Calculated properties

Formula, Symmetry, Functional, Calculated E_gap [eV]
monoclinic ZrNa2RbKTe4, #3, DD-RSH-CAM, 3.59
chalcopyrite SnZnN2, -, HSE06, 1.18